DFT-r2SCAN predicts that fcc iron (Fm-3m) has a net magnetization of 2.81 μ_B/atom. Experiment gives Fe (fcc, Fm-3m) a saturation moment per atom of 2.5 μB (film, metastable fcc, epitaxial, high-spin, lattice constant 3.65 A).

r2SCAN+U predicts that Zn2Ni3O8 (R-3m) has a net magnetization of 0.00 μ_B/atom.

r2SCAN+rVV10 predicts that Au4 Be2 F3 H3 O8 (P2<sub>1</sub>/m) has a net magnetization of 0.00 μ_B/atom.

r2SCAN+rVV10 predicts that F3 H1 O1 Sn1 (P2<sub>1</sub>/m) has a net magnetization of 0.00 μ_B/atom.

r2SCAN+rVV10 gives Cu6Al5IrTe12 (I-4) a net magnetization of 0.00 μ_B/atom.

DFT-PBEsol predicts that Li4 N16 Re3 Ta3 W4 (Amm2) has a net magnetization of 0.00 μ_B/atom.

r2SCANh gives MoSn15Ge16Si31As (P1) (remark: the magnetic order is undecided) a net magnetization of 0.05 μ_B/atom.

r2SCAN+rVV10 gives Ba4 Cs3 K3 O12 Ta2 (F222) a net magnetization of 0.00 μ_B/atom.

DFT-r2SCAN predicts that Lu1 Np1 O4 (R-3m) has a net magnetization of 0.33 μ_B/atom.

DFT-r2SCAN gives Ni2CuZn2Pb (P4/nmm) a net magnetization of 0.00 μ_B/atom.

DFT-r2SCAN gives SrMg6Zn3 (P21/m) a net magnetization of 0.00 μ_B/atom.

DFT-r2SCAN predicts that PdGaSn (F-43m) has a net magnetization of 0.00 μ_B/atom.